Calculated properties

vdW-DF2 gives hexafluoroacetylacetone (enol) adsorbed on bare Ni(111) (coverage 1.20 × 10¹⁴ cm⁻², molecular state) a shortest adsorbate–surface C–Ni distance of 2.03 angstrom.